First-principles data

Compound & Space group & Case & Functional & Remark & Result \\
\hline
HfSiO4 & I41/amd & P on Si's site next to a vacancy of Si, charge 0, spin 1/2, about C1 symmetry, nucleus: Si with 4 O at 1.62 to 1.63 Å, 2.9 Å from the atom with the most spin & DD-PBE0 on HSE06 geometries & the isotropic part lacks core polarization & Si-29 contact hyperfine constant -0.18 MHz; anisotropic ²⁹Si hyperfine constant b (A∥ = a + 2b) -0.51 MHz \\
antipolar Pbca Hf0.5Zr0.5O2 (001) slab in vacuum (6 cation layers) & - & indexed on a 10.0 × 5.2 × 5.1 Å cell, Hf/Zr in alternating planes, bare, 2 Gd_Hf + 1 V_O per 53 Å² cell, dopants in the middle layers & one-shot HSE06 on r2SCAN+rVV10 orbitals and geometries & not checked against measurements; the doped film is only metastable; includes a rearrangement of a face & dopant formation energy with bixbyite Gd2O3 as source and monoclinic HfO2 as sink 0.219 eV per Gd \\